Calculated properties

Mo₄NiPtAg₂ (No. 25), (2,2) superlattice by PBE => mean distance from Ni to its 12 nearest neighbours 2.767 Å
Mn₂Fe₂Pt₂CoNi (No. 6), (1,1) superlattice by PBEsol => mean distance from Ni to its 12 nearest neighbours 2.602 Å, mean distance from Co to its 12 nearest neighbours 2.600 Å
Co₂NiCu (No. 10) by PBEsol => mean distance from Ni to its 12 nearest neighbours 2.466 Å